At the HSE06 level, the (10-11) facet of Pd3 S2 (R32, no. 155) (13.1 Å thick film) shows an electronic DOS in a window of about ±0.2 eV centered on the Fermi energy of 0.325 states/eV per atom.
According to HSE06, In1 La1 Se2 (Pmc21, no. 26) has a theoretical VBM–CBM gap of 0.34 eV.
According to HSE06, Re substituting for Sc in thortveitite (Sc2Si2O7) (C2/m) (1 in 8) has a substitution energy E_sub of 8.75 eV.
According to r2SCAN, Mn_Nb in Al2 C1 Nb3 (P4132, no. 213) (1/12 substitution) has a unit cell dimension a of 7.062 Å, an average bond length at the dopant site (2 nearest neighbors) of 2.094 Å and a ΔV/V (per-atom volumes) of -1.267 %.
At the MACE-MPA-0 (machine-learned potential) level, the (101) facet of Hf1 Ru3 Sc2 (P4/mmm, no. 123) (6.0 Å thick film) shows a surface energy σ of 2.27 J/m^2.
According to HSE06, TiNb (I4/mmm) has an electronic DOS in a window of about ±0.4 eV centered on the Fermi energy of 1.291 states/eV per atom.
At the r2SCAN+D3(BJ) level, Br_Se (6-fold site) in Sb10 Se3 (R-3m, no. 166) (1/12 substitution) shows a substitution energy E_sub of 0.29 eV.
According to HSE12s, the (010) facet of As1 Ca1 Zn1 (C2/m, no. 12) (6.3 Å thick film) has an ionization energy of 3.63 eV.